DFT results

YIrO5 (yttrium iridium oxide) [No. 15], (001) surface plane, terminated by half a plane of YO over O | r2SCAN meta-GGA | E_vac − EF 5.38 eV
intermetallic MgTaCoIr [No. 216], (110) surface plane, terminated by MgTaCoIr over MgTaCoIr | r2SCAN meta-GGA | E_vac − EF 4.52 eV
LaNi2Si2 (lanthanum nickel silicide) [No. 139], (001) surface plane, terminated by La over Si | r2SCAN meta-GGA | E_vac − EF 2.37 eV
CaCrNiAs2 (calcium chromium nickel arsenide) [No. 119], (101) surface plane, terminated by As over Ni | r2SCAN meta-GGA | E_vac − EF 4.83 eV
La2Pd3AuSn4 [P-4m2], (112) surface, ending in PdSn over La2PdAuSn2 | r2SCAN meta-GGA | E_vac − EF 4.01 eV
half-Heusler ErPtBi, (100) surface plane, terminated by Pt over ErBi | r2SCAN meta-GGA | E_vac − EF 3.89 eV
YbZn2As2 (ytterbium zinc arsenide) [No. 164], (10-10) surface plane, terminated by half a plane of ZnAs over Yb | r2SCAN meta-GGA | E_vac − EF 3.98 eV
Ti3Ge (titanium germanide) [No. 82], (101) surface plane, terminated by Ti over Ti and Ge | r2SCAN meta-GGA | E_vac − EF 3.66 eV
NdNiC2 (neodymium nickel carbide) [No. 38], (011) surface plane, terminated by Nd over C | r2SCAN meta-GGA | E_vac − EF 2.77 eV
Li2LaTa2O7 (lithium lanthanum tantalum oxide) [No. 139], (101) surface plane, terminated by Li over O | r2SCAN meta-GGA | E_vac − EF 2.03 eV
Pu2C3 (plutonium carbide) [No. 220], (100) surface plane, terminated by half a plane of C over Pu2C | r2SCAN meta-GGA | E_vac − EF 2.71 eV
intermetallic YMgAg [No. 189], (10-10) surface plane, terminated by Ag over Y | r2SCAN meta-GGA | E_vac − EF 3.52 eV
La3Pd5Si [Imma], (010) surface, ending in half a plane of Pd over La | r2SCAN meta-GGA | E_vac − EF 3.26 eV
anti-Th3P4-type La4Sb3, (110) surface plane, terminated by half a plane of Sb over La | r2SCAN+rVV10 | E_vac − EF 3.28 eV
L12 TiRh3, (110) surface plane, terminated by 2 Rh over TiRh | r2SCAN meta-GGA | E_vac − EF 4.38 eV
Pd5InSe (palladium indium selenide) [No. 123], (100) surface plane, terminated by half a plane of Pd2In over Pd3Se | r2SCAN meta-GGA | E_vac − EF 4.36 eV
Ni5Ge3 (nickel germanide) [No. 15], (001) surface plane, terminated by half a plane of Ge over Ni | r2SCAN meta-GGA | E_vac − EF 4.79 eV
LaYbSe3 [Cmcm], (001) surface, ending in LaSe over Se | r2SCAN+rVV10 | E_vac − EF 4.47 eV
linnaeite (Co3S4), (311) surface plane, terminated by 3 S over S | r2SCAN meta-GGA | E_vac − EF 5.38 eV
HgInAsSe [R3m], (10-11) surface, ending in Hg over As | r2SCAN+rVV10 | E_vac − EF 4.62 eV
Zr3GaN (zirconium gallium nitride) [No. 63], (001) surface plane, terminated by ZrGa over Zr | r2SCAN meta-GGA | E_vac − EF 3.89 eV
intermetallic HoAgPb [No. 186], (10-10) surface plane, terminated by AgPb over 2 Ho | r2SCAN meta-GGA | E_vac − EF 4.41 eV
Zr5Pt3 [P63/mcm], (0001) surface, ending in half a plane of Zr over Zr3Pt3 | r2SCAN meta-GGA | E_vac − EF 3.59 eV
URh2Ge2 (uranium rhodium germanide) [No. 139], (001) surface plane, terminated by U over Ge | r2SCAN meta-GGA | E_vac − EF 2.44 eV
Co2CrGa Heusler alloy, (110) surface plane, terminated by Co2CrGa over Co2CrGa | r2SCAN meta-GGA | E_vac − EF 4.62 eV
B2 ScRu [Pm-3m], (100) surface, ending in Ru over Sc | r2SCAN meta-GGA | E_vac − EF 4.39 eV
intermetallic ErCu4Al8 [No. 139], (100) surface plane, terminated by ErAl4 over Al | r2SCAN meta-GGA | E_vac − EF 4.03 eV
phi-Mn3Al10, (10-10) surface plane, terminated by 2 Al over 2 Al and Mn | r2SCAN meta-GGA | E_vac − EF 4.52 eV
intermetallic ScMgPt2Ga4 [No. 38], (001) surface plane, terminated by Mg over 2 Ga | r2SCAN meta-GGA | E_vac − EF 3.85 eV
YFe6Ga6 [Immm], (011) surface, ending in 2 Ga over Fe | r2SCAN meta-GGA | E_vac − EF 4.67 eV
B4C [No. 1], (001) surface plane, terminated by 2 B over 2 B, C, C, 2 B, 2 B, B3C, 2 B, 2 B, C, C and B | r2SCAN meta-GGA | E_vac − EF 4.71 eV
rock-salt YBi [No. 225], (100) surface plane, terminated by YBi over YBi | r2SCAN+rVV10 | E_vac − EF 4.00 eV